Computed values

With r²SCAN, we obtain for gallium at an interstitial site (Ga<sub>i</sub>) in aluminum arsenide (most stable configuration on the diffusion path) (remark: not checked against measurements) a principal value of the isotropic elastic dipole tensor, P, for q = +1 and E<sub>F</sub> = E<sub>VBM</sub> (positive = expansive) of 7.3 eV.

Calculations on a substitutional osmium impurity (Os<sub>Ge</sub>) in germanium (minimum-energy configuration at every charge state) with HSE yield a one third of the trace of the isotropic elastic dipole tensor, Tr(P)/3, in the 0 charge state (positive if the defect expands the lattice) of -1.6 eV.